At the harmonic transition-state theory on RPBE//rev-vdW-DF2 level, the reaction Al(Me-amd)(CH3)2* → Al(CH3)2* + Me-amd* on Cu(111) (Me-amd: N,N'-dimethylacetamidinate) (remark: the reactant is unbound in this method, so this means little) shows a log10 of the forward rate constant in s⁻¹ (200 °C) of 10.6, a log10 of the forward rate constant in s⁻¹ (300 °C) of 11.2 and a log10 of the forward rate constant in s⁻¹ (400 °C) of 11.7.
According to harmonic transition-state theory on rev-vdW-DF2, the reaction CHOH* → COH* + H* on Al-terminated θ-CuAl2(001) (remark: this method missed its lab check on barriers) has a log10 of the forward rate constant in s⁻¹ (200 °C) of -3.5, a log10 of the forward rate constant in s⁻¹ (300 °C) of -0.4, a log10 of the forward rate constant in s⁻¹ (400 °C) of 1.7 and a log10 of the backward rate constant in s⁻¹ (300 °C, per site at unit coverages) of 6.5.
According to harmonic transition-state theory on r2SCAN+rVV10//rev-vdW-DF2, the decomposition of surface-bound CH2NH to surface-bound CHNH and hydrogen adatom on Mo(321) (remark: the same calculation in rev-vdW-DF2 missed its lab check on barriers) has a log10 of the forward rate constant in s⁻¹ (200 °C) of 9.1, a log10 of the forward rate constant in s⁻¹ (300 °C) of 9.8, a log10 of the forward rate constant in s⁻¹ (400 °C) of 10.3, a log10 of the backward rate constant in s⁻¹ (300 °C, per site at unit coverages) of 3.9 and a log10 of the reaction probability per collision from the gas (300 °C) of 0.0.
According to harmonic transition-state theory on r2SCAN+rVV10//rev-vdW-DF2, the reaction RhCp(CO)2* → Rh(cyclo[CCHCHCHCH])(CO)2* + H* on Rh(111) precovered with 1.3 (Cp) per nm² (1.57 nm² cell) (remark: the same calculation in rev-vdW-DF2 missed its lab check on clean surfaces' barriers; it may split as it lands; the barrier may be too high, as the path starts above the reactants' lowest state; the slab's lower magnetic state isn't used; may be too fast, as any rise to the separated fragments isn't counted) has a log10 of the forward rate constant in s⁻¹ (200 °C) of 8.8, a log10 of the forward rate constant in s⁻¹ (300 °C) of 9.5 and a log10 of the forward rate constant in s⁻¹ (400 °C) of 10.0.
At the harmonic transition-state theory on r2SCAN+rVV10//rev-vdW-DF2 level, CCN(ads) → C2(ads) + N(ads) on Al3Sc(111) with mixed Al/Sc termination (remark: the same calculation in rev-vdW-DF2 missed its lab check on barriers; the surface itself rearranges) shows a log10 of the forward rate constant in s⁻¹ (200 °C) of 2.9, a log10 of the forward rate constant in s⁻¹ (300 °C) of 4.7, a log10 of the forward rate constant in s⁻¹ (400 °C) of 6.0 and a log10 of the backward rate constant in s⁻¹ (300 °C, per site at unit coverages) of 1.0.
At the harmonic transition-state theory on r2SCAN+rVV10//rev-vdW-DF2 level, the reaction MoH(Cp)* → Mo(Cp)* + H* on Si-terminated tetragonal MoSi2(112) (remark: the same calculation in rev-vdW-DF2 missed its lab check on barriers) shows a log10 of the forward rate constant in s⁻¹ (200 °C) of 12.5, a log10 of the forward rate constant in s⁻¹ (300 °C) of 12.6, a log10 of the forward rate constant in s⁻¹ (400 °C) of 12.7 and a log10 of the backward rate constant in s⁻¹ (300 °C, per site at unit coverages) of 4.7.
At the harmonic transition-state theory on r2SCAN+rVV10//rev-vdW-DF2 level, the reaction N2* → 2 N* on Al-terminated Al3Ti(110) (remark: the same calculation in rev-vdW-DF2 missed its lab check on barriers) shows a log10 of the forward rate constant in s⁻¹ (200 °C) of 10.1, a log10 of the forward rate constant in s⁻¹ (300 °C) of 10.7, a log10 of the forward rate constant in s⁻¹ (400 °C) of 11.1, a log10 of the backward rate constant in s⁻¹ (300 °C, per site at unit coverages) of -7.6 and a log10 of the reaction probability per collision from the gas (300 °C) of -0.5.
According to harmonic transition-state theory on rev-vdW-DF2, the elementary step CH2NH2* + * → CH2* + NH2* on Al-terminated RuAl(100) (remark: this method missed its lab check on barriers; a stray imaginary mode, so a lower structure may lie near) has a log10 of the forward rate constant in s⁻¹ (200 °C) of 1.7, a log10 of the forward rate constant in s⁻¹ (300 °C) of 4.2, a log10 of the forward rate constant in s⁻¹ (400 °C) of 5.9 and a log10 of the backward rate constant in s⁻¹ (300 °C, per site at unit coverages) of 1.7.
According to harmonic transition-state theory on RPBE//rev-vdW-DF2, the reaction 2 NH* → NH2* + N* on Mo/N-terminated β-Mo2N(001) (remark: a much lower path may exist) has a log10 of the forward rate constant in s⁻¹ (200 °C, per site at unit coverages) of -8.3, a log10 of the forward rate constant in s⁻¹ (300 °C, per site at unit coverages) of -4.6, a log10 of the forward rate constant in s⁻¹ (400 °C, per site at unit coverages) of -2.0 and a log10 of the backward rate constant in s⁻¹ (300 °C, per site at unit coverages) of -3.5.
According to harmonic transition-state theory on rev-vdW-DF2, the reaction CH3C(C)CH2* → CH3C(C)CH* + H* on Ir(111) (remark: this method missed its lab check on barriers) has a log10 of the forward rate constant in s⁻¹ (200 °C) of 7.1, a log10 of the forward rate constant in s⁻¹ (300 °C) of 8.2, a log10 of the forward rate constant in s⁻¹ (400 °C) of 9.0 and a log10 of the backward rate constant in s⁻¹ (300 °C, per site at unit coverages) of 7.5.
According to harmonic transition-state theory on optB88-vdW//rev-vdW-DF2, SiH2F(ads) → SiHF(ads) + H(ads) on Si-terminated C54-phase TiSi2(111) (remark: the same calculation in rev-vdW-DF2 missed its lab check on barriers) has a log10 of the forward rate constant in s⁻¹ (200 °C) of 10.6, a log10 of the forward rate constant in s⁻¹ (300 °C) of 11.1, a log10 of the forward rate constant in s⁻¹ (400 °C) of 11.4 and a log10 of the backward rate constant in s⁻¹ (300 °C, per site at unit coverages) of 8.3.
At the harmonic transition-state theory on optB88-vdW//rev-vdW-DF2 level, the reaction RuCl(CO)* → RuCl* + CO* on Ru/Si-terminated CsCl-type RuSi(110) (remark: the same calculation in rev-vdW-DF2 missed its lab check on barriers) shows a log10 of the forward rate constant in s⁻¹ (200 °C) of 3.6, a log10 of the forward rate constant in s⁻¹ (300 °C) of 5.1, a log10 of the forward rate constant in s⁻¹ (400 °C) of 6.2 and a log10 of the backward rate constant in s⁻¹ (300 °C, per site at unit coverages) of 6.9.